{"formula": "O at an interstitial site in low-density amorphous InGaZnO4, ρ = 4.75 g cm⁻³", "case": "site hosting a peroxide anion at net defect charge 0, cation–O distances 1.91 Å (Ga) and 2.03 Å (Zn) for one atom, 1.89 Å (Ga) and 2.20 Å (Zn) for the other", "xc": "DD-PBE0", "remark": "a learned potential made the glass; not checked against measurements, and a related check on crystals missed; a single hole may be bound too weakly; one site in one model; a lower form of another sort isn't counted", "(-1/0) defect level below the bottom of the conduction band [eV]": 1.06, "(-2/-1) defect level below the bottom of the conduction band [eV]": 2.14, "(-1/0) defect level above the top of the valence band [eV]": 3.21, "(-2/-1) defect level above the top of the valence band [eV]": 2.13}
{"formula": "O interstitial in amorphous In-Ga-Zn-O (In:Ga:Zn = 1:3:6)", "case": "mean value over the sites", "xc": "DD-PBE0", "remark": "a learned potential made the glass; not checked against measurements, and a related check on crystals missed", "(-2/0) defect level below the bottom of the conduction band [eV]": 1.63, "(-2/0) defect level above the top of the valence band [eV]": 2.07}